Calculated properties

PBEsol ΔSCF on r2SCAN geometries gives Li on Zr's site in monoclinic ZrO2 [P21/c] (charge -1, atom: Zr with 6 O at 2.05 to 2.23 Å, 3.7 Å from the defect) (remark: such values missed their lab check, which had only other elements) a core-level Zr 3d binding-energy shift (relative to the perfect crystal) of -0.12 eV. CCSD(T)//PBE0-D3(BJ) gives the gas-phase reaction CH3CH2NCH2 → CH2NCH2 + CH3 (remark: not checked against measurements) a reaction enthalpy at 298 K of 323.5 kJ/mol. rev-vdW-DF2//r2SCAN+rVV10 gives the reaction AsH2C(CH3)3(g) + Cl* → AsHC(CH3)3* + HCl(g) (exchange with a surface group; the molecule's H atom bonds to the surface group's Cl atom, and the rest of the molecule stays on the surface) at a surface Ga atom on otherwise clean GaAs(001)-c(4×4)α (a neighbouring As bears H, the dimer is the middle one of its block, 1.28 nm² cell) (remark: not checked against measurements; the barrier may be largely the molecule's release from another site) an activation barrier (from the adsorbed state) of 1.51 eV and a transition-state energy (relative to the separated reactants) of 0.60 eV. HSE06 predicts that the (Mn_Ga–v_N) defect complex in wurtzite GaN [P6_3mc] (charge +2, spin 3/2, about Cs symmetry, nucleus: Ga with 4 N at 1.93 to 1.95 Å, 3.24 Å from the atom with the most spin, mean of 2 alike) (remark: may be spin-contaminated; the isotropic part lacks core polarization) has an isotropic ⁶⁹Ga hyperfine coupling a of 23.5 MHz and an axial ⁶⁹Ga hyperfine coupling b (A∥ = a + 2b) of 1.74 MHz. HSE06 on r2SCAN geometries gives an O atom (bonded to 1 Ga and 2 Zn at 1.83 to 1.99 Å) (the lower in coupling of 2 such) in amorphous Ga-Zn oxide (Ga:Zn = 1:1) (defect-free, quenched sample 7) (remark: such values missed their lab check; a learned potential made the glass) a quadrupole coupling C_Q of ¹⁷O of -3.57 MHz. r2SCAN gives an O atom (bonded to 1 In, 1 Ga and 2 Zn; 3.28 Å from the defect) at an O vacancy (charge 0; the missing O was bonded to 2 In and 2 Zn; nearest metals In at 1.6 Å, In at 1.8 Å, Zn at 2.3 Å, Zn at 2.5 Å and Zn at 3.2 Å) in amorphous phase of In-Ga-Zn-O with 3:1:1 cation stoichiometry (remark: such values missed their lab check; a learned potential made the glass; includes a lasting rearrangement of the glass) a quadrupole coupling C_Q of ¹⁷O of -2.08 MHz and a field-gradient asymmetry η of 0.39. binary-encounter-Bethe (BEB) theory on G0W0 levels//ωB97X-D3(BJ) predicts that gaseous MoO (name: molybdenum monoxide) (remark: not checked against measurements) has an electron-impact ionization rate coefficient (Maxwellian electrons, kT = 2 eV) of 7e-16 m³/s, an electron-impact ionization rate coefficient (Maxwellian electrons, kT = 3 eV) of 3.8e-15 m³/s, an electron-impact ionization rate coefficient (Maxwellian electrons, kT = 5 eV) of 1.8e-14 m³/s and an electron-impact ionization rate coefficient (Maxwellian electrons, kT = 10 eV) of 6.9e-14 m³/s. HSE06 gives the point defect Na_Y in YAG (Y3Al5O12) (remark: a further charge may be stable) a highest stable charge of 2 e and a lowest stable charge of -2 e. HSE06//r2SCAN+rVV10 predicts that the reaction I(g) → I(surface) on initially bare Si(111), with adatoms and rest atoms (2×2), after adsorbing 1.3 I per nm² (1.53 nm² cell) (remark: r2SCAN+rVV10 missed its lab check on metals; a rebuilt layer, which a real surface needn't reach) has a mean reaction energy (from zero up to this coverage) of -2.99 eV. collision-limit rate theory on PW6B95-D3(BJ)//ωB97X-D3(BJ) predicts that the gas-phase protolysis Co(tmeda)Cl2 + (CH3)3CNH2 → Co((CH3)3CNH)(tmeda)Cl + HCl (tmeda: tetramethylethylenediamine) (remark: the same calculation in ωB97M-V missed its lab check on rates; no saddle was found, and the real rate may be far lower) has a log10 of an upper bound on the rate constant in cm³ molecule⁻¹ s⁻¹ (100 °C, high-pressure limit) of -29.1, a log10 of an upper bound on the rate constant in cm³ molecule⁻¹ s⁻¹ (200 °C, high-pressure limit) of -25.3, a log10 of an upper bound on the rate constant in cm³ molecule⁻¹ s⁻¹ (300 °C, high-pressure limit) of -22.8 and a log10 of an upper bound on the rate constant in cm³ molecule⁻¹ s⁻¹ (400 °C, high-pressure limit) of -21.1. PBE0-D3(BJ)//ωB97X-D3(BJ) gives the homogeneous gas-phase protolytic reaction between ReF6 and H2O2 producing Re(OOH)F5 and HF (remark: the same calculation in ωB97M-V missed its lab check on transition metals' reaction enthalpies; strong spin-orbit coupling is left out) a reaction enthalpy at 298 K of -29.2 kJ/mol. HSE06 on r2SCAN geometries gives a Ga atom (bonded to 4 O at 1.84 to 1.92 Å) in amorphous Ga2O3 (no defects, quench #7) (remark: such values missed their lab check; a learned potential made the glass) a quadrupole coupling C_Q of ⁷¹Ga of -21.0 MHz. r2SCAN predicts that Ag on Zn's site next to interstitial Li in wurtzite ZnO [P63mc] (charge 0, Cs symmetry, local vibrational mode: the 6th highest of 6, mostly of atoms other than the defect's Li, in a phonon gap) (remark: its lab check passed, but had no case like this) has a harmonic wavenumber of 314 cm-1, a harmonic wavenumber (⁶Li in place of ⁷Li at the defect's Li) of 314 cm-1 and a harmonic wavenumber (¹⁸O in place of ¹⁶O at an O 1.82 Å from the defect's Li) of 304 cm-1. r2SCAN predicts that a freestanding 1.12-nm-thick (101)-oriented thin film of CuAl2 [I4/mcm] (atomic layers: 18, termination: Al on Cu (both surfaces), as-cut outer layer spacing: 0.34 Å, adsorbate: F (ordered, top surface), coverage: 4.3 atoms/nm², temperature: 300 K, current direction: [010]) (remark: not checked against measurements) has a ballistic conductance per width (Fermi level shifted by -0.2 eV) of 9.05 G₀/nm, a ballistic conductance per width (Fermi level shifted by -0.1 eV) of 7.70 G₀/nm, a ballistic conductance per width (Fermi level shifted by +0.1 eV) of 7.51 G₀/nm and a ballistic conductance per width (Fermi level shifted by +0.2 eV) of 7.31 G₀/nm. rev-vdW-DF2 gives interstitial Cl in the Ta(110) subsurface (Cl coverage of 1.6 atoms/nm², most favorable site at most 2.15 Å beneath the surface) (remark: a host atom moved far off its site) a vibrational frequency of Cl in the fixed host (lowest of three modes) of 204 cm⁻¹, a vibrational frequency of Cl in the fixed host (middle of three modes) of 243 cm⁻¹ and a vibrational frequency of Cl in the fixed host (highest of three modes) of 399 cm⁻¹. DD-r2SCAN gives the (Ge_Al–v_N) defect complex in wurtzite AlN (M_tot = 1 μ_B at q = -1, M_tot = 0 μ_B at q = -2, metastable state at q = -1) (remark: one charge is never the lowest (negative U); a lower electronic state was found; such values missed their lab check) a relaxation energy (charge -1, from the geometry of charge -2) of 0.99 eV, a Huang Rhys factor (charge -1, from the geometry of charge -2) of 30, an effective phonon energy (charge -1, along the -1/-2 configuration coordinate) of 28 meV, a relaxation energy (charge -2, from the geometry of charge -1) of 1.07 eV, a Huang Rhys factor (charge -2, from the geometry of charge -1) of 32 and an effective phonon energy (charge -2, along the -1/-2 configuration coordinate) of 29 meV.